Computed values

* Ba3SrMg2Si4O14 [Cm]: r²SCAN bulk modulus 91 GPa
* GdMn3V4O12 [Im-3]: r²SCAN volume 10.2 Å³/atom
* (321) bcc chromium surface: r²SCAN surface energy 2.95 J/m2; vs experiment: Cr (bcc, Im-3m): mean surface energy 2.32 J/m² (value for 0 K)
* V2SiO4 [Fd-3m, cubic]: Boltzmann equation in r2SCAN+U mean width of the phonons, as a share of their frequency, in r2SCAN+U at 300 K 0.6 %